Ag3Al5 (space group P4/mmm, #123)
functional: EAM (force field)
lowest optical-branch frequency at the BZ center (negative for an imaginary mode): 74.88 cm^-1

HfO8Zr3 (space group P-4m2, #115)
functional: DFT-PBE
calculated energy gap: 4.15 eV